Calculated properties

[PET-OMat-S (machine-learned potential)] Nb3Ta3P2N4 (P1): bulk elastic modulus = 246 GPa